- LiTl2CrF6 (P-3m1), (11-20) surface: r²SCAN surface energy 0.31 J/m²
- ZrTi3O8 (P2), (11-1) surface: r²SCAN surface energy 1.16 J/m²
- Li6Mg2ZnSi3Te12 (I-4), (100) surface: r²SCAN surface energy 0.37 J/m²
- Zr4N5 (201) surface (C2/m): GGA-PBEsol surface energy 1.28 J/m²
- GeSiB2As4O13 (100) surface (P1): r²SCAN surface energy 0.45 J/m²
- Zr2CN (001) surface (P4/mmm): r²SCAN surface energy 1.65 J/m²
- Mg2MnNb2O8 (311) surface (C2/c): r2SCAN+U surface energy 1.12 J/m²
- PbPtSe (010) surface (Pca21): r2SCAN+rVV10 surface energy 0.72 J/m²
- Sr6Mg23Cd (111) surface (Fm-3m): r²SCAN surface energy 0.70 J/m²
- Ba2LaGaTeSe4 (Ima2), (011) surface: r²SCAN surface energy 0.44 J/m²
- KErO2 (R-3m), (10-14) surface: r²SCAN surface energy 0.70 J/m²
- KGeNbO5 (P-1), (1-10) surface: r2SCAN+rVV10 surface energy 1.02 J/m²
- Zr2Co6B (Fm-3m), (111) surface: r²SCAN surface energy 2.44 J/m²
- Na2BiSbSe4 (120) surface (P21/c): r²SCAN surface energy 0.27 J/m²
- Al4SnTe4 (210) surface (Pa-3): r²SCAN surface energy 0.47 J/m²
- Cs3TlSb2 (211) surface (C2/m): r²SCAN surface energy 0.17 J/m²